- Si(111) covered with adsorbed chlorine, reaction P(SiH3)3(g) + Cl* → P(SiH3)2* + SiH3Cl(g) (exchange with a surface group; the two bonds swap partners) at a surface Si atom, 1.15 nm² surface cell: transition-state theory on rev-vdW-DF2//r2SCAN+rVV10 (remark: not checked against measurements) log10 of the rate constant of crossing the barrier in s⁻¹ (from the adsorbed state, 800 °C) -4.9, log10 of the rate constant of crossing the barrier in s⁻¹ (from the adsorbed state, 1000 °C) -2.8
- hydrogen-passivated (2×1) reconstruction of the silicon (001) surface, outside the reaction site, reaction Si3H8(g) → Si2H5* + SiH3* (dissociative adsorption) at neighbouring atoms of two dimers in one row (bare Ge and bare Ge), surface cell area 2.36 nm²: transition-state theory on r2SCAN+rVV10 (remark: this method missed its lab check on barriers) log10 of the rate constant of crossing the barrier in s⁻¹ (from the adsorbed state, 800 °C) 10.2, log10 of the rate constant of crossing the barrier in s⁻¹ (from the adsorbed state, 1000 °C) 10.4
- hydroxylated monoclinic ZrO2(-111), with 4.5 bridging OH per nm², reaction O-H* + O-Hf(NMe2)3* → (O)2Hf(NMe2)2* + HNMe2 (later ligand exchange; following O-H* + Hf(NMe2)4 → O-Hf(NMe2)3* + HNMe2; the grafted Hf is bonded to two O of the surface), 1.33 nm² cell: transition-state theory on HSE06-D3(BJ)//r2SCAN+rVV10 (remark: r2SCAN+rVV10 missed its lab check on barriers; may be largely strain) log10 of the rate constant of crossing the barrier in s⁻¹ (100 °C) -2.8, log10 of the rate constant of crossing the barrier in s⁻¹ (200 °C) 0.6, log10 of the rate constant of crossing the barrier in s⁻¹ (300 °C) 2.7, log10 of the rate constant of crossing the barrier in s⁻¹ (400 °C) 4.2
- clean Si(001)-(2×1) capped with a single atomic layer of Ge, reaction P (adatom) + Ge (top layer) → P (top layer) + Ge (adatom) (an adatom's exchange into the top layer), surface cell area 2.36 nm²: transition-state theory on HSE06-D3(BJ)//r2SCAN+rVV10 (remark: not checked against measurements; its electronic state is in doubt) log10 of the rate constant of crossing the barrier in s⁻¹ (400 °C) 7.7, log10 of the rate constant of crossing the barrier in s⁻¹ (600 °C) 8.9, log10 of the rate constant of crossing the barrier in s⁻¹ (800 °C) 9.6, log10 of the rate constant of crossing the barrier in s⁻¹ (1000 °C) 10.2